Within HSE06, the point defect Cr_Zr in baddeleyite (ZrO₂) (charge -1, spin 3/2, about C1 symmetry, nucleus: Zr with 7 O at 2.05 to 2.27 Å, 3.12 Å from the atom with the most spin) (remark: not checked against measurements) is found to have a ⁹¹Zr quadrupole coupling constant C_Q of -23.3 MHz and an electric field gradient asymmetry parameter of 0.23.